DFT results

MS-PBEl gives Nb2VAu2 (I4/mmm) a density of states within about 0.2 eV of the Fermi level of 0.720 states/eV per atom. optB88-vdW predicts that Cu$_5$Ta$_3$ (P4/mmm, No. 123) ((001) plane strained biaxially by +1.6%) has a density of states within about 0.2 eV of the Fermi level of 0.903 states/eV per atom. LDA gives Heusler PbPd$_2$Dy a density of states within about 0.2 eV of the Fermi level of 2.171 states/eV per atom, a mean Fermi velocity of 1.269 10⁵ m/s, a spin polarisation near the Fermi level of -74.43 % and a largest spin moment on one atom of 5.154 μB. SCAN gives Fe$_3$Ta$_2$Zr (P4/mmm, No. 123) ((001) plane strained biaxially by +2.4%) a density of states within about 0.2 eV of the Fermi level of 0.610 states/eV per atom, a spin polarisation near the Fermi level of 54.15 % and a largest spin moment on one atom of 1.423 μB. GGA-PBEsol gives Co$_7$Ti$_3$ (C2/m, No. 12) (pressurized to 5 GPa) a density of states within about 0.2 eV of the Fermi level of 1.063 states/eV per atom. r²SCAN predicts that GaPd$_5$Zr (P4/mmm, No. 123) has a density of states within about 0.2 eV of the Fermi level of 0.164 states/eV per atom, a shear modulus (Hill average) of 69.21 GPa, a Young's modulus (Hill average) of 182.4 GPa, an elastic constant C11 of 239.4 GPa, an elastic constant C12 of 133.4 GPa and an elastic constant C13 of 129.7 GPa. r2SCAN+rVV10 gives CdSnGe2P3As (P1) a density of states within about 0.2 eV of the Fermi level of 0.097 states/eV per atom. LAK predicts that Al$_2$Hf$_5$C$_3$ (R$\bar{3}$m, No. 166) has a density of states within about 0.2 eV of the Fermi level of 0.217 states/eV per atom. r2SCAN-L gives SnCuNa$_2$Cl$_6$ (R3, No. 146) a density of states within about 0.2 eV of the Fermi level of 0.214 states/eV per atom. r²SCAN predicts that Mo$_5$Nb$_2$ (I4/mmm, No. 139) (uniaxial [110] strain of -0.8%) has a density of states within about 0.2 eV of the Fermi level of 0.507 states/eV per atom, an energy relative to the unstrained cell of 0.731 meV/atom and a uniaxial stress, positive in tension of -1.930 GPa. GGA-PBEsol gives Cr$_3$Ta$_2$C$_2$N$_3$ (P3m1, No. 156) ((0001) plane strained biaxially by -0.75%) a density of states within about 0.2 eV of the Fermi level of 0.232 states/eV per atom, an energy relative to the unstrained cell of 2.494 meV/atom and a mean in-plane stress, positive in tension of -5.684 GPa. HSE06 gives ScNiBi2 (P4/nmm) a density of states within about 0.2 eV of the Fermi level of 0.387 states/eV per atom.